Simulation summary

cubic Ir<sub>3</sub>Ge (space group #221) | HISS | compression modulus: 328 GPa
rhombohedral InGa<sub>3</sub>Al<sub>3</sub>As<sub>7</sub> (space group #160), fixed InGa<sub>3</sub>Al<sub>3</sub>P<sub>7</sub> cell | DFT-PBEsol | compression modulus: 109 GPa
monoclinic CsCuAs (space group #12), -1% equibiaxial strain in (100) | DFT-HSE06 | D(E) averaged from about 0.2 eV below to about 0.2 eV above E<sub>F</sub>: 0.277 states/eV per atom
monoclinic Ni<sub>3</sub>Al<sub>5</sub> (space group #12), -3% equibiaxial strain in (001) | EAM (force field) | E<sub>strained</sub> − E<sub>unstrained</sub>: 17.47 meV/atom | mean biaxial stress (tension positive): -7.053 GPa
IrNbBa2O6 (space group Fm-3m, cubic) | DFT (LDA) | min. optical phonon freq. at Γ (imag. as negative): 122.8 cm-1
cubic WCu<sub>3</sub> (space group #225), -1.2% equibiaxial strain in (001) | WC | calculated band gap: 0.00 eV
In5AlP5Sb (space group P3m1) | PET-OMat-S (machine-learned potential) | Voigt–Reuss–Hill shear modulus: 27.54 GPa | isotropic Young's modulus in the Voigt–Reuss–Hill (VRH) scheme: 70.82 GPa | elastic constant C<sub>11</sub>: 93.51 GPa | elastic constant C<sub>12</sub>: 35.83 GPa | elastic constant C<sub>13</sub>: 31.85 GPa | elastic constant C<sub>33</sub>: 110.8 GPa
orthorhombic Cr<sub>2</sub>Ru<sub>3</sub>Rh<sub>3</sub>Hg<sub>4</sub> (space group #47) | DFT-r2SCAN (remark: doubtful) | magnetization M: 0.44 μB/atom
orthorhombic Mg<sub>3</sub>GaSn<sub>4</sub> (space group #47) | DFT-r2SCAN | unit-cell edge length a: 4.311 Å | b-axis lattice constant: 4.500 Å | cell length c: 9.572 Å | ρ: 5.522 g cm⁻³ | mean nearest-neighbor separation: 3.117 Å | shortest Ga–X distance (X in the first shell): 3.116 Å
trigonal Ti<sub>3</sub>VSi<sub>2</sub>N<sub>2</sub> (space group #164) | PET-OMat-S (machine-learned potential) (remark: without LO-TO splitting) | top zone-centre optical mode: 578 cm-1
hexagonal Nb<sub>4</sub>ZnAlC<sub>2</sub> (space group #187) | PET-OMat-S (machine-learned potential) | volume: 14.8 Å³ per atom
hexagonal TiFeAs (space group #189) | DFT-HSE06 | calculated band gap: 0.00 eV
monoclinic Zr<sub>7</sub>Mn<sub>2</sub> (space group #12) | DFT-r2SCAN | ρ: 6.834 g cm⁻³ | mean nearest-neighbor separation: 2.724 Å | unit-cell edge length a: 11.07 Å | b-axis lattice constant: 3.287 Å | cell length c: 10.57 Å | conventional-cell β: 109.0 °
tetragonal FePt<sub>3</sub>Cu<sub>2</sub> (space group #123) | DFT-HSE06 | volume: 13.8 Å³ per atom
orthorhombic LiH<sub>2</sub>OCl (space group #51) | DFT-PBEsol | compression modulus: 31 GPa
tetragonal Cs<sub>2</sub>SiCl<sub>5</sub>Br (space group #107) | PET-MAD-S 1.6 (machine-learned potential) | elastic constant C<sub>44</sub>: 8.22 GPa | ν (Hill average): 0.258 | longitudinal acoustic velocity (polycrystalline average): 2.457 km/s | polycrystalline transverse sound velocity: 1.403 km/s | Debye characteristic temperature from elastic data: 147.8 K